Calculations on InSeF [No. 12] with HSE06+D3(BJ) yield a calculated energy band gap of 1.89 eV.